Simulation summary

Q: What does r²SCAN give for orthorhombic AgIrMg₄La₂ (#38)?
A: The calculated band gap including spin-orbit coupling is 0.00 eV.